DD-PBE0 on HSE06 geometries gives the C–S complex (CSi–SSi) in Si (charge +1, spin 1/2, about C3v symmetry, nucleus: Si with 1 C at 1.91 Å and 3 Si at 2.37 to 2.41 Å, 1.91 Å from the atom with the most spin, mean of 3 alike) (remark: sensitive to the k-mesh) a net spin on the atom (in its Voronoi cell) of 0.009 electrons.